Computed values

TiVReOs in F-43m
functional: r²SCAN
density ρ: 13.92 g/cc
energy above the lowest-energy combination of other phases: 68 meV atom⁻¹
crystal binding energy relative to isolated atoms: 6.81 eV per atom
DOS at EF: 0.20 per eV per atom